Simulation summary

Compound  Functional  Remark  Result
tetragonal Pb₂ZrTiO₆(110) [perovskite (100)] grown on tetragonal XeF₂(101)  r2SCAN+rVV10  -  ideal work of separation (W_sep) 0.631 J m⁻²; minimum interfacial distance 2.21 Å; interfacial dipole energy 0.551 eV
cubic LaAlO₃(110) grown on cubic Ca₃SnO(110)  r2SCAN+rVV10  -  ideal work of separation (W_sep) 1.02 J m⁻²; minimum interfacial distance 2.16 Å; interfacial dipole energy 0.0765 eV
cubic TaC(100) grown on hexagonal TaB₂(101̄2)  r2SCAN+rVV10  -  ideal work of separation (W_sep) 3.52 J m⁻²; minimum interfacial distance 2.13 Å; Φ(film) − Φ(substrate) -0.498 eV
fcc Ag(111) grown on orthorhombic Rb₂S₃(110)  r2SCAN+rVV10  this method failed a lab check: work of separation  ideal work of separation (W_sep) 0.479 J m⁻²
cubic YSb(100) grown on cubic GeTe(100)  r2SCAN+rVV10  this method failed a lab check: work of separation  ideal work of separation (W_sep) 0.969 J m⁻²
P-6m2 WC(10-10) on I4/mcm Hf2Si(001)  r2SCAN+rVV10  -  ideal work of separation (W_sep) 5.13 J m⁻²; minimum interfacial distance 2.24 Å; Φ(film) − Φ(substrate) 1.04 eV
P42/mnm TiO2(100) on Fm-3m CaO(100)  r2SCAN+rVV10  -  ideal work of separation (W_sep) 0.374 J m⁻²; minimum interfacial distance 2.50 Å; interfacial dipole energy 0.888 eV
cubic PbSe(100) grown on cubic PbTiO₃(100)  r2SCAN+rVV10  -  ideal work of separation (W_sep) 0.567 J m⁻²; minimum interfacial distance 2.69 Å; interfacial dipole energy -0.0854 eV